First-principles data

| Compound | Symmetry | Case | Theory | Remark | Valence band maximum below the vacuum level [eV] |
|---|---|---|---|---|---|
| Cr2HfVN4 | R3m | (11-20) surface, 4.5 Å film | r2SCAN meta-GGA | doubtful | 3.83 |
| CsYSnCl6 | P312 | (11-20) surface, 14.3 Å film | DFT-LDA | - | 6.54 |
| Fr4RbBr5 (010) | Immm, no. 71 | 3.6 Å thick | r2SCAN meta-GGA | - | 5.72 |
| Sc2Ag2SnS6 | C2/m | (010) surface, 11.2 Å film | r2SCAN+rVV10 | - | 5.58 |
| CdBr2 | - | sheet | DFT (PBEsol) | - | 7.18 |
| YClBr2 | C2/m | sheet, 1 layer | HSE06+D3(BJ) | - | 8.45 |
| NaYSSe (11-20) | R3m, no. 160 | 6.0 Å thick | DFT (PBEsol) | - | 4.51 |
| Zn2TaN3 (100) | Cmc21, no. 36 | 14.6 Å thick | HSE06 hybrid DFT | - | 6.18 |